Formula  Symmetry  Case  Theory  Formation energy for EF in the middle of the band gap [eV]
monoclinic Mg2Cd2TeSe3  C2  Ho replacing Cd (Ho_Cd), in the growth that favours it most  r2SCAN+rVV10 with HSE06 band edges  0.80
monoclinic Ca5MgTe6  C2/m  I replacing Te (I_Te), site 4i at 0.26 0 0.74, in the growth that favours it most  r2SCAN+rVV10 with HSE06 band edges  -0.14